We ran r²SCAN on CaLaMgZn [P4mm] and found that its Curie temperature is 51 K, its mean field temperature is 86 K and its Curie Weiss temperature is 86 K.
We ran r²SCAN on CaCoZnP [P4/nmm] and found that its Curie temperature is 117 K, its spin wave stiffness is 576 meV Å² and its exchange stiffness is 1.5 pJ/m.